1. low quartz (SiO2), pair made of B incorporated on the Si sublattice and C incorporated on the O sublattice, charge -1, spin 1, about C1 symmetry, nucleus: O with 2 Si at 1.60 to 1.64 Å, 2.84 Å from the atom with the most spin: r2SCAN on HSE06 geometries (remark: in a test radical the isotropic part was over 25% off the all-electron value) ¹⁷O isotropic hyperfine coupling constant -4.17 MHz, ¹⁷O anisotropic HFCC A_aniso (A∥ = A_iso + 2A_aniso) -2.29 MHz
2. monoclinic HfO2, Sn incorporated on the Hf sublattice, charge -1, spin 1/2, about C1 symmetry, nucleus: O with 3 Hf at 2.12 to 2.19 Å and 1 Sn at 2.31 Å, 2.31 Å from the atom with the most spin: DD-PBE0 on HSE06 geometries (remark: this charge is never the stable one) ¹⁷O isotropic hyperfine coupling constant -103 MHz, ¹⁷O anisotropic HFCC A_aniso (A∥ = A_iso + 2A_aniso) -12.0 MHz, oxygen-17 quadrupole coupling constant (QCC) -0.82 MHz, Voronoi atomic spin population ρ 0.093 electrons